Calculated properties

formula & symmetry & case & functional & result \\
\hline
Li5NbO5 & C2/m & - & HSE06 & computed min. direct gap 4.77 eV \\
NaLi₂La₇Fe₂O₁₆ & Cm & temperature: 300 & Boltzmann equation in r2SCAN & mean relative phonon linewidth at room temperature (BTE, r2SCAN) 9.20 % \\